Within r2SCAN, tetragonal Al2CuCo (P4/mmm) is found to have a net magnetic moment of 0.1 μB/atom.
trigonal Cd2Mn2AsPI2 (P3m1) (1:1 superlattice) was studied in LDA, where its net magnetic moment equals 1.0 μB/atom.
Within rev-vdW-DF2, a nanosheet of VTe2 (bilayer, 0° twist, Te atop Te) is found to have a net magnetic moment of 0.3 μB/atom.
Within LDA, MnFe3Pt2Ni2 (Amm2) is found to have a net magnetic moment of 1.7 μB/atom.
orthorhombic Fe2Ru2NbTaSc2 (Pma2) (2:2 superlattice) was studied in PBEsol, where its net magnetic moment equals 0.0 μB/atom.
Within PBE, FeRuCo3Ni3 (P-4m2) (1 + 1 superlattice) is found to have a net magnetic moment of 1.3 μB/atom.
MnCoSi (P63/mmc) was studied in LDA, where its net magnetic moment equals 0.8 μB/atom.
cubic GdC (Fm-3m) was studied in PBEsol, where its net magnetic moment equals 3.4 μB/atom.